Computed values

formula, case, theory, remark, result
(101) surface of α-cristobalite SiO2 with a single-silanol density of 4.9 nm⁻², "etch step (*O)SiF2(CH3) + HF(g) + H2O(g) → *OH + H2O(g) + SiF3(CH3)(g) (HF breaking the last Si-O back bond, with H2O as the proton's relay), supercell cross-section 1.63 nm²", rev-vdW-DF2//r2SCAN+rVV10, not checked against measurements, combined adsorption energy E_ads of both molecules in the pre-reaction complex (negative if favourable) -1.36 eV; E(separated products) − E(separated reactants) -0.04 eV; reaction energy from separated reactants to adsorbed products -1.01 eV; E_des (both gaseous products together) 0.97 eV
β-Si3N4(0001) bearing 6.0 NH2 groups and 6.0 NH groups per nm², "reaction N-WCl4* + NH3 + NH3 → N-WCl3(NH2)* + NH3·HCl (co-reactant's ligand exchange; following N-H* + WCl5 → N-WCl4* + HCl; the grafted W is bonded to one N of the surface; one surface proton has also moved), periodic surface cell, 1.50 nm²", ωB97M-V//r2SCAN+rVV10, not checked against measurements, "ΔE_coads, both molecules before reaction, negative means bound -1.37 eV; reaction energy from separated reactants to adsorbed products, before desorption -0.55 eV"